* YAl3N4 [Cm], Pt on Al's site, an ordered alloy, on the 2a site with 4 N neighbours at a mean 1.95 Å, with the pure elements as reservoirs: HSE06 hybrid DFT (remark: a hybrid suits this metal reservoir poorly; not checked against measurements) E_form (E_F at midgap) 5.93 eV, stable charge state q at midgap E_F -1 e, defect formation energy ΔH_D,q (q = +3, E_F = E_V) 3.42 eV, defect formation energy ΔH_D,q (q = +2, E_F = E_V) 3.91 eV, defect formation energy ΔH_D,q (q = +1, E_F = E_V) 4.91 eV, defect formation energy ΔH_D,q (q = 0, E_F = E_V) 5.97 eV